Calculated properties

Calculations on vacancy-mediated migration of silicon in PtAl2 (space group Fm-3m) (Al-site substitutional–vacancy pair, vacancy also on the Al site) with PBEsol on r2SCAN geometries (remark: not checked against measurements) yield a binding energy of the solute–vacancy pair (positive values mean binding) of 0.13 eV.
With DFT-r2SCAN, we obtain for a carbon interstitial next to germanium at a substitutional site (C_i–Ge_C) in C (space group Fd-3m) (charge -2, Cs symmetry, local vibrational mode: the highest of 5 found about its light atoms, mainly a stretch of C-C) (remark: the defect has a further local mode, which wasn't calculated) a harmonic isotope shift ν(¹³C) − ν(¹²C) for substitution of the defect C atom of -41.6 cm⁻¹ and a change in harmonic wavenumber when one carbon-12 atom 1.33 Å from the defect's carbon is replaced by carbon-13 of -24.7 cm⁻¹.
Calculations on the reaction EtCpH* → (EtCp)* + H* on Al-terminated Ni2Al3(10-11) (EtCpH: 1-ethylcyclopentadiene) with optB88-vdW//rev-vdW-DF2 (remark: not checked against measurements) yield a ΔE_rxn (species adsorbed separately) of -0.32 eV.
With DFT-r2SCAN, we obtain for a tin-on-silicon substitution next to a sulfur-on-oxygen substitution (Sn_Si–S_O) in low quartz (SiO2) (net magnetization 1 μB (q = +3), 0 μB (q = +2), metastable geometry for q = +3) (remark: it has rearranged away from the named sites; one charge is never the lowest (negative U); an unsure charge correction; one charge would lose its carrier to a band; from an extrapolated curve; such barriers missed their lab check, and real ones can be far lower) a Marcus hole-capture barrier, q = +2 of 0.63 eV.
Calculations on the etch step (*N)2(*NH)SiF + HF(g) + H2O(g) → (*N)2SiF2···*NH2 + H2O(g) (HF adding across the Si-N back bond (to *NH), with H2O as the proton's relay; biaxially strained by -4%) on β-Si3N4(0001) with 6.0 NH2 and 6.0 NH per nm² (1.38 nm² cell) with rev-vdW-DF2//r2SCAN+rVV10 (remark: not checked against measurements; other bonds change too) yield an E_rxn (non-interacting products minus non-interacting reactants) of 0.30 eV, an adsorbed product complex energy with respect to the isolated reactants of -0.08 eV and a desorption energy E_des of the volatile product of 0.38 eV.
With transition-state theory on r2SCAN+rVV10, we obtain for the etch step (*Si)(*SiH)2Si• + XeF2(g) → (*Si)(*SiH)2SiF + XeF(g) (the dangling bond taking F from XeF2) on H-terminated Si(110) (one H per surface Si atom) (1.25 nm² surface cell) (remark: this method missed its lab check on barriers; a barrierless path may exist; semilocal DFT tends to lower or remove radicals' barriers) a log10 of the forward rate per vacant site (s⁻¹) from the gas at a reactant partial pressure of 1 Torr and 600 °C of 4.4.
Calculations on the band of the in-plane vibration of H bonded to three Mo (mixed with the up-and-down vibration of H bonded to three Mo; 2 modes per cell) at the reacting site after the step SiH4 → SiH3* + H* on bare Mo(110) (1.1 nm² cell) with rev-vdW-DF2 (remark: not checked against measurements; the product may have lower forms) yield an infrared band strength per cell for out-of-plane polarisation of 0.1 km/mol.
Calculations on gaseous Mo(dmae)2 (name: bis(2-dimethylaminoethoxo)molybdenum) with G0W0@ωB97X-D3(BJ)//ωB97X-D3(BJ) (remark: not checked against measurements; a ground state's spin is unsure) yield an IE of occupied level 31, numbered from the top with degenerate levels merged of 29.2 eV.